First-principles data

Q: What does DD-RSH-CAM give for Cu on B's site in zinc-blende BP (F-43m)?
A: The distance from the Cu atom to its nearest neighbour, P (charge -2) is 2.10 Å and the displacement of the Cu atom from the lattice site (charge -2) is 0.02 Å.